Compound  Symmetry  Case  Theory  Remark  Lowest resonant phonon-scattering frequency, sharp or broad, from the scattering phase shifts [THz]
monoclinic ZrO2  P21/c  Ge on Zr's site, neutral  HSE06 (partly with r2SCAN force constants) + T-matrix  not checked against measurements; the host's anharmonic force constants fit less well than usual  8.3